Task: estimate the r2SCAN meta-GGA result for TbCu(SO₄)(OH)₃ [No. 62] (remark: without LO-TO splitting).
Answer: highest Γ-point phonon frequency 3736 cm⁻¹

Q: What does r2SCAN meta-GGA give for LiMnO₄ [No. 63]?
A: The phonon free energy at 50 K is 78 meV per atom, the phonon free energy at 100 K is 76 meV per atom, the phonon free energy at 200 K is 66 meV per atom, the phonon free energy at 298 K is 49 meV per atom, the phonon free energy at 600 K is -37 meV per atom and the phonon free energy at 1000 K is -204 meV per atom.

Task: estimate the r2SCAN meta-GGA result for sudburyite (PdSb).
Answer: ħω_max 26 meV

Task: estimate the r2SCAN meta-GGA result for MoFeGe [No. 216] (600 K).
Answer: cubic anharmonicity of the forces at classical thermal amplitudes as a percentage of the harmonic term 15, four-phonon scattering as a percentage of all scattering of heat-carrying phonons 6 and percentage of κ_lat carried by phonon coherences 1

Task: estimate the r2SCAN meta-GGA result for BiTeO₄ [No. 9].
Answer: elastic stiffness constant C11 145 GPa, elastic stiffness constant C12 33.5 GPa, elastic stiffness constant C13 81.3 GPa, elastic stiffness constant C22 110 GPa, elastic stiffness constant C23 64.8 GPa and elastic stiffness constant C33 138 GPa

Q: What does r2SCAN + spin-orbit coupling give for conduction electrons in Ba₆OSe₃S₂ [No. 12]?
A: The Seebeck coefficient (1e+18 cm⁻³ doping, 900 K) is -644 uV/K, the Seebeck coefficient (1e+19 cm⁻³ doping, 900 K) is -446 uV/K, the Seebeck coefficient (1e+20 cm⁻³ doping, 900 K) is -253 uV/K and the Seebeck coefficient (1e+21 cm⁻³ doping, 900 K) is -91 uV/K.

Q: What does r2SCAN meta-GGA give for CaGeO3 wollastonite [P-1]?
A: The hole polaron binding energy (Fröhlich model) is 592 meV and the Fröhlich binding energy for electrons is 134 meV.

Task: estimate the r2SCAN meta-GGA result for CrB-type YGe [No. 63] (600 K).
Answer: cubic anharmonicity of the forces at classical thermal amplitudes as a percentage of the harmonic term 21, four-phonon scattering as a percentage of all scattering of heat-carrying phonons 28 and percentage of κ_lat carried by phonon coherences 2

Q: What does HSE06 + spin-orbit coupling give for p-type carriers in SrHfO₃ [No. 63]?
A: The Seebeck coefficient (1e+18 cm⁻³ doping, 900 K) is 861 uV/K, the Seebeck coefficient (1e+19 cm⁻³ doping, 900 K) is 662 uV/K, the Seebeck coefficient (1e+20 cm⁻³ doping, 900 K) is 464 uV/K and the Seebeck coefficient (1e+21 cm⁻³ doping, 900 K) is 271 uV/K.

Q: What does r2SCAN + spin-orbit coupling give for p-type carriers in UO₂F₂ [No. 166]?
A: The Seebeck coefficient (1e+18 cm⁻³ doping, 900 K) is 797 uV/K, the Seebeck coefficient (1e+19 cm⁻³ doping, 900 K) is 599 uV/K, the Seebeck coefficient (1e+20 cm⁻³ doping, 900 K) is 401 uV/K and the Seebeck coefficient (1e+21 cm⁻³ doping, 900 K) is 207 uV/K.

Q: What does HSE06 + spin-orbit coupling give for conduction electrons in AuP [No. 74]?
A: The maximum S²σ/τ at 300 K for abs(S) ≥ 100 μV/K is 4.4 ×10¹⁰ W/(m K² s), the maximum S²σ/τ at 600 K for abs(S) ≥ 100 μV/K is 15 ×10¹⁰ W/(m K² s) and the maximum S²σ/τ at 900 K for abs(S) ≥ 100 μV/K is 47 ×10¹⁰ W/(m K² s).

Q: What does r2SCAN + spin-orbit coupling give for electrons in Cu2MgIn2S5 [Cm] (remark: The undoped crystal's own electrons and holes change the coefficient by 10 μV/K or more up to 10¹⁸ per cm³ at 600 K and up to 10¹⁹ at 900 K, and the second set's often at heavier doping and lower temperature too. Those values hang on the gap, and on giving electrons and holes the same relaxation time. r2SCAN usually makes a gap too narrow. HSE06 gives these bands a gap of 1.26 eV)?
A: The maximum power factor per unit relaxation time (PF/τ) at 300 K is 1.4 ×10¹⁰ W/(m K² s), the maximum power factor per unit relaxation time (PF/τ) at 600 K is 4.0 ×10¹⁰ W/(m K² s) and the maximum power factor per unit relaxation time (PF/τ) at 900 K is 7.2 ×10¹⁰ W/(m K² s).